Computed values

1. Mg3Sr3As4P2 [P-62m, no. 189]: PBEsol (remark: without LO-TO splitting) top optical phonon 395 cm⁻¹
2. Zr2MoC [P-6m2, no. 187]: SevenNet-0 (machine-learned potential) (remark: without LO-TO splitting) top optical phonon 519 cm⁻¹